{"formula": "SrLuZn2Ga2", "sg": "P-3m1, #164", "xc": "PBEsol", "intrinsic resistivity at 300 K [μΩ-cm]": 22.6}
{"formula": "RbPTe3", "sg": "Immm, #71", "xc": "HSEsol", "theoretical bandgap energy [eV]": 0.00}